According to r2SCAN, interstitial O at the asymmetric 86° grain boundary (8 -9 1 5)/(4 -3 -1 -15) in hcp Ru (site ranked 74 of 143 from the most stable by a learned potential, 0.97 solute atoms per nm²) has a d_min(O-Ru) of 2.00 Å, an O solute Bader net charge of -0.99 e and a V_Voronoi(O solute) of 10.8 Å3.